Simulation summary

## α-cristobalite SiO2(101) with 4.9 single silanols per nm², band of the C-C stretch of CH2 bonded to C and Si (mixed with the C-C stretch of CH3 bonded to C; rock of CH3 bonded to C; one mode per cell) at the reacting site after the step O-H* + Si(nPr)Cl3 → O-Si(nPr)Cl2* + HCl, 1.6 nm² cell
rev-vdW-DF2 results
remark: the product may have lower forms
mean bond length ⟨r⟩ of the stretching bonds: 1.540 Å